{"formula": "rhodium aluminide", "sg": "Pm-3m", "case": "suspended (110)-oriented film, 2.32 nm in thickness,, at 300 K, for charge transport in the [1-10] direction in a slab of 11 atomic planes", "xc": "PBEsol + non-self-consistent spin-orbit coupling on rescaled r²SCAN geometries", "remark": "not checked against measurements", "ballistic conductance per unit width G/W [G₀/nm]": 10.4, "conductance per unit cross-section in the ballistic limit [×10¹⁵ S/m²]": 0.348, "conductance per unit cross section relative to bulk in the ballistic limit": 0.824, "conductivity ratio σ/σ_bulk assuming equal, constant relaxation times": 0.709}
{"formula": "aqueous [Bi(H2PO4)(OH)(H2O)4]⁺", "case": "pentagonal pyramidal, singlet, ligand bound by 1 phosphoryl O, protonated at phosphoryl O ×2; ligand, in any protonation state: phosphate", "xc": "B3LYP-D4/C-PCM with no outer waters", "oxygen–hydrogen bond length for the most positive hydrogen [Å]": 0.972, "zero-point energy (ZPE) [kJ mol⁻¹]": 391.5, "ligancy of Bi": 6}
{"formula": "amorphous indium zinc oxide with an atomic In:Zn ratio of 1:3", "case": "Zn atom (bonded to 4 O and 1 H; to 4 O without the defect; 1.71 Å from the defect) at interstitial H (charge -1; as H on metal; nearest metals Zn at 1.7 Å, Zn at 1.7 Å, Zn at 2.6 Å, Zn at 2.6 Å and Zn at 2.7 Å)", "xc": "r2SCAN", "remark": "not checked against measurements; a learned potential made the glass; usually not the lowest form at this charge; without the cell's charged background, about 0.2 eV higher per unit of positive charge; with the core hole its sign may differ", "Zn 1s XPS binding energy shift (initial-state approximation) referenced to the mean of all Zn sites in the defect-free film [eV]": 0.29, "initial-state ΔBE(Zn 1s) vs. the same atom without the defect [eV]": -0.01}
{"formula": "Al(CH3) adsorbed on Al/Co-terminated CoAl(110)", "case": "lateral cell area: 0.91 nm²", "xc": "rev-vdW-DF2", "remark": "not checked against measurements", "adsorbate formation energy averaged over the layer, 1.1 nm⁻², with chemical potentials set by Al(s), CH4(g) and H2(g) [eV]": -0.93, "adsorbate formation energy averaged over the layer, 2.2 nm⁻², with chemical potentials set by Al(s), CH4(g) and H2(g) [eV]": -0.98, "adsorbate formation energy averaged over the layer, 3.3 nm⁻², with chemical potentials set by Al(s), CH4(g) and H2(g) [eV]": -0.99, "adsorbate formation energy averaged over the layer, 4.4 nm⁻², with chemical potentials set by Al(s), CH4(g) and H2(g) [eV]": -1.02, "adsorbate formation energy averaged over the layer, 6.6 nm⁻², with chemical potentials set by Al(s), CH4(g) and H2(g) [eV]": -0.99, "adsorbate formation energy averaged over the layer, 7.7 nm⁻², with chemical potentials set by Al(s), CH4(g) and H2(g) [eV]": -0.89}
{"formula": "a-InGaZnO4 (cooling rate 3 K/ps)", "case": "In atom (neighbours O at 2.12, 2.12, 2.27, 2.40 and 2.46 Å; H at 1.75 Å; nearest metal In at 3.23 Å; 1.75 Å from the defect) at an O vacancy holding one H (charge -1; as H on metal; the missing O was bonded to 2 In and 1 Ga; nearest metals Ga at 1.5 Å, In at 1.8 Å, In at 2.3 Å, Zn at 3.1 Å and Zn at 3.2 Å)", "xc": "HSE06 on r²SCAN geometries", "remark": "such values missed their lab check, which had only other elements; a learned potential made the glass; it may ionize in a larger cell; metals trap two of the electrons, and in HSE06 such forms are almost never as stable as charge +1", "¹¹⁵In nuclear quadrupole coupling constant (C_Q) [MHz]": -248, "asymmetry parameter η of the electric field gradient tensor": 0.09}
{"formula": "beta-silicon nitride", "case": "substitutional Ir impurity at the Si site, spin state with total moment 1 μB for defect charge -4 and 0 μB for defect charge -5", "xc": "HISS", "remark": "an unsure charge correction; such values missed their lab check", "vertical photoionization energy for electron emission from charge state -5 [eV]": 1.28, "vertical photoluminescence energy for hole capture at charge -5 [eV]": 5.35}
{"formula": "surface-fluorinated (-111)-oriented monoclinic HfO2 (fluorine areal density 18.3 nm⁻²)", "case": "C atom (in CH3; bonded to 3 H, and to Hf of the surface) of reacted InMe3 (split into C2H6In (on F) and CH3 (on Hf)), at a coverage of 0.76/nm²", "xc": "PBEsol ΔSCF on r²SCAN+rVV10 geometries", "remark": "not checked against measurements; the surface is metastable, as it has a lower form; other products may be lower", "C 1s CLS (ref.: C bonded to 3 H and In in InMe3 gas) [eV]": 0.62}
{"formula": "dipolar dissociation (DD) channel e⁻ + As(O)H → O⁻ + [AsH]⁺ + e⁻ (gas phase)", "xc": "r²SCAN-D4//ωB97X-D3(BJ)", "remark": "not checked against measurements", "0 K thermochemical limit for the reaction [eV]": 12.87}
{"formula": "Al adatom on a free-standing 1H-TaS2 monolayer containing a single top-layer S vacancy", "xc": "rev-vdW-DF2", "remark": "not checked against measurements", "permeation barrier through the sheet from the upper side, relative to the adsorption site where the atom lands [eV]": 2.99, "activation energy for passing through the sheet from below, starting from the landing site [eV]": 2.74}
{"formula": "dangling orbital on nitrogen bridging two Si atoms close to where nitrided SiO2 meets the (110) face of silicon", "case": "0.3 Å into the amorphous SiO2 from interface 2, total charge +1, reaction: N-H → bare N + H in a nearby bond", "xc": "HSE06", "remark": "one path at one site in one model; a carrier stays in the bands, so the reacting atoms have another charge; not checked against measurements", "activation barrier in the forward direction [eV]": 3.22, "ETS − EFS [eV]": 1.01, "ΔE = E_final − E_initial [eV]": 2.21}
{"formula": "the gas-phase ion-pair formation e⁻ + HfCp2H → HfCpH⁺ + Cp⁻ + e⁻", "xc": "ωB97M-V//ωB97X-D3(BJ)", "remark": "not checked against measurements", "0 K thermochemical limit for the reaction [eV]": 9.31}
{"formula": "an O vacancy in a stack of monoclinic HfO2(001) between TaC(001) electrodes", "case": "2.1 Å from the electrode's outer plane at interface 2, at a site bonded to 2 Hf + 1 Ta, 7.5×10¹³ per cm²", "xc": "LAK", "remark": "one site in one model; includes another atom's leaving its site; not checked against measurements", "E_form (EF = electrode Fermi level, μ referenced to molecular O2) [eV]": 4.94, "energy change on transferring O from this site to an interstitial site within the gate metal (negative if favorable) [eV]": 6.62, "oxygen scavenging energy of this site, with the O filling an existing C vacancy of the electrode (negative = favorable) [eV]": 2.28, "O transfer energy from this site to the nearer interface (negative = favourable) [eV]": -0.04}
{"formula": "reaction of adsorbed Al(CH3)3I with adsorbed Cu to form adsorbed Al(CH3)2I and adsorbed Cu(CH3) on the Al-terminated (001) surface of θ-phase CuAl2", "xc": "harmonic transition-state theory on rev-vdW-DF2", "remark": "this method missed its lab check on barriers; only an estimate, as no saddle converged", "common logarithm of the rate constant of the back reaction in s⁻¹ per site, at 300 °C and unit coverages": 0.5}
{"formula": "gas-phase reaction GaCl2(Me-amd) → GaCl(Me-amd) + Cl", "case": "Me-amd: N,N'-dimethylacetamidinato", "xc": "a collision-limit estimate on CCSD(T)//PBE0-D3(BJ)", "remark": "not checked against measurements", "maximum possible log10 k∞ at 200 °C, k∞ in s⁻¹": -31.6, "maximum possible log10 k∞ at 300 °C, k∞ in s⁻¹": -23.1, "maximum possible log10 k∞ at 400 °C, k∞ in s⁻¹": -17.2}
{"formula": "dipolar dissociation (DD) channel e⁻ + Si2H5 → H⁻ + [SiH3SiH]⁺ + e⁻ (gas phase)", "xc": "CCSD(T)//ωB97X-D3(BJ)", "remark": "not checked against measurements", "0 K thermochemical limit for the reaction [eV]": 10.60}
{"formula": "gaseous In(MeCp)", "case": "name: (methylcyclopentadienyl)indium", "xc": "B2GP-PLYP-D3(BJ)//ωB97X-D3(BJ)", "remark": "not checked against measurements; more diffuse functions might bind the anion more; the ion is at best metastable", "adiabatic electron affinity EA_ad [eV]": -0.19, "anion VDE [eV]": 0.07}
{"formula": "SiCl3CH3* → SiCl2CH3* + Cl* on the Si-terminated Mo3Si(110) surface", "xc": "harmonic transition-state theory on RPBE//rev-vdW-DF2", "common logarithm of the rate constant of the back reaction in s⁻¹ per site, at 300 °C and unit coverages": 1.5, "log10 of the probability of reaction per surface impingement from the gas at 300 °C": -13.7}
{"formula": "lead- and tantalum-doped TiO2 anatase (1 Pb and 2 Ta in place of titanium in 8 formula units)", "case": "energetically preferred among sampled configurations, mechanically free, P2 structure", "xc": "PBEsol", "remark": "not checked against measurements", "frequency of the lowest optical mode at Γ in the 24-atom cell without LO-TO splitting [1/cm]": 47, "frequency of the highest zone-center optical mode (24 atoms per cell, no LO/TO splitting) [1/cm]": 913}
{"formula": "a 4-atom Nb cluster on Cu(111)", "case": "unreacted with the surface", "xc": "RPBE", "remark": "the same calculation in r2SCAN+rVV10 missed its lab check", "energy of the heaped or upright form less the flat-lying form [eV]": 0.81}
{"formula": "IrAl", "sg": "Pm-3m", "case": "F trapped at a vacancy of Ir, F next to 6 Al", "xc": "r2SCAN", "remark": "not checked against measurements; the real crystal is probably full of vacancies, unlike this ideal one", "ZPE-uncorrected E_bind(F_i–vacancy) with attraction taken as positive [eV]": 3.47, "vacancy trapping energy of interstitial fluorine with zero-point correction (positive when trapping is favorable) [eV]": 3.51}
{"formula": "gaseous Ni(dmamp)2", "case": "name: bis(1-dimethylamino-2-methyl-2-propoxo)nickel", "xc": "ωB97M-V//ωB97X-D3(BJ)", "spin multiplicity of the ground state": 1}
{"formula": "the gas-phase dissociation GeCl3(OPh)⁺ → GeCl3 + OPh⁺", "xc": "ωB97M-V//ωB97X-D3(BJ)", "remark": "not checked against measurements", "dissociation energy at 0 K [eV]": 3.06}
{"formula": "Mo at the Σ7 (0001) twist boundary in hexagonal close-packed Ru", "case": "1.33 nm² per solute atom", "xc": "PBEsol", "remark": "the same calculation in r2SCAN missed its lab check", "energy change on moving the solute from a substitutional site in bulk Ru to the most stable segregation site [eV]": -0.14}
{"formula": "quartz (silica)", "sg": "P3221", "case": "Si vacancy, charge -1, spin 1/2, about C1 symmetry, nucleus: O with 1 Si at 1.64 Å, with the most spin", "xc": "PBEsol on HSE06 geometries", "remark": "this charge is never the stable one", "¹⁷O isotropic hyperfine coupling constant [MHz]": -18.2, "anisotropic ¹⁷O hyperfine coupling constant b (A∥ = a + 2b) [MHz]": -99.0, "¹⁷O nuclear quadrupole coupling e²Qq/h [MHz]": -10.5, "spin density integrated over the atom's Voronoi cell [electrons]": 0.682}
{"formula": "amorphous In-Ga-Zn oxide (In:Ga:Zn = 5:1:3)", "case": "O atom (neighbours Zn at 1.86 Å (which has 3 O), Zn at 2.03 Å (5 O), In at 2.18 Å (6 O), In at 2.22 Å (6 O); 3.01 Å from the defect) at an O vacancy holding one H (charge +1; as H on metal; the missing O was bonded to 1 Ga and 2 Zn; nearest metals Ga at 1.9 Å, Zn at 2.0 Å, Zn at 2.3 Å, In at 3.0 Å and Ga at 3.4 Å)", "xc": "HSE06 ΔSCF on r²SCAN geometries", "remark": "not checked against measurements; a learned potential made the glass; without the cell's charged background, about 0.2 eV higher per unit of positive charge", "O 1s chemical shift in binding energy, referenced to the average of all O sites in the defect-free film [eV]": 0.28}
{"formula": "EI fragmentation Ru(CO)(PF3) + e⁻ → [PF3]⁺ + Ru(CO) + 2e⁻ (gas phase)", "xc": "PBE0-D3(BJ)//ωB97X-D3(BJ)", "remark": "not checked against measurements; a ground state's spin is unsure", "0 K thermochemical limit for the reaction [eV]": 12.86}
{"formula": "an N dangling bond (backed by two Si) near the interface of Si3N4 on the polar faces of GaN", "case": "1.8 Å into the amorphous Si3N4 from interface 2, the N face, (000-1), of GaN against Si3N4, total charge +1, reaction: among the atoms of N-H + H on an anion, a step that breaks N-H, N-Si and N-H and forms N-H, N-Si and N-H", "xc": "r²SCAN + transition-state theory with a kT/h prefactor", "remark": "one path at one site in one model; a more direct path may be much lower; more than one step, with one saddle converged; not checked against measurements", "lg(kf/s⁻¹), ZPE-corrected, at 125 °C": -5.9, "lg(kf/s⁻¹), ZPE-corrected, at 400 °C": 2.0, "decadic logarithm of the ZPVE-corrected rate constant of the reverse reaction in s⁻¹ at 125 °C": -18.4, "decadic logarithm of the ZPVE-corrected rate constant of the reverse reaction in s⁻¹ at 400 °C": -5.4}
{"formula": "dissociation of adsorbed SiHCl3 into adsorbed SiCl3 and H on the Ni/Si-terminated NiSi(111) surface", "xc": "harmonic transition-state theory on optB88-vdW//rev-vdW-DF2", "remark": "the same calculation in rev-vdW-DF2 missed its lab check on barriers", "log10 of the forward rate constant in s⁻¹ at 200 °C": 8.2, "log10 of the forward rate constant in s⁻¹ at 300 °C": 8.8, "log10 of the forward rate constant in s⁻¹ at 400 °C": 9.3, "common logarithm of the rate constant of the back reaction in s⁻¹ per site, at 300 °C and unit coverages": -2.1, "log10 of the probability of reaction per surface impingement from the gas at 300 °C": -3.1}
{"formula": "C2H6/CoSi(100) with mixed Co/Si termination", "xc": "RPBE//rev-vdW-DF2", "remark": "the same calculation in rev-vdW-DF2 missed its lab check", "adsorption energy (negative values indicate binding) [eV]": 0.14, "E_form using CH4 gas and H2 gas as references [eV]": 0.96}
{"formula": "dissociative ionization of gaseous SbFBr into SbBr + F⁺ + 2 e⁻ by electron impact", "xc": "PBE0-D3(BJ)//ωB97X-D3(BJ)", "remark": "not checked against measurements", "0 K thermochemical limit for the reaction [eV]": 21.64}
{"formula": "boron-doped wurtzite Ga0.75Sc0.25N (2.08% of cation sites)", "case": "0 GPa, Ga35Sc12BN48 quasirandom supercell, single configuration, one polar domain", "xc": "PBEsol", "remark": "the same calculation in r2SCAN+rVV10 missed its lab check", "piezoelectric strain constant d33 [pm/V]": 9.4, "piezoelectric strain constant d31 [pm/V]": -3.8, "piezoelectric strain constant d15 [pm/V]": -3.2, "effective d33,f of a film clamped by its substrate, along c [pm/V]": 5.88}
{"formula": "molybdenum", "sg": "Im-3m", "case": "migration of the Br interstitial, exposed to Br2 at 1 bar, extrapolated from infinite dilution, ignoring compound formation", "xc": "r²SCAN+rVV10 + harmonic transition-state theory on rescaled r²SCAN geometries and vibrations", "remark": "not checked against measurements; the small cell strains the interstitial, raising its energy; the small cell strains the saddle, raising its energy; rough, as the barrier is comparable to kT", "common logarithm of the permeability coefficient in atoms per metre per second at 100 °C": -99.7, "common logarithm of the permeability coefficient in atoms per metre per second at 400 °C": -47.8, "common logarithm of the permeability coefficient in atoms per metre per second at 800 °C": -23.6}